crystal & system & theory & remark & 0 K bond dissociation energy [eV] \\
\hline
gas-phase dissociation BH3(NCMe) → BH2(NCMe) + H & NCMe: acetonitrile & r²SCAN-D4//ωB97X-D3(BJ) & not checked against measurements & 2.97 \\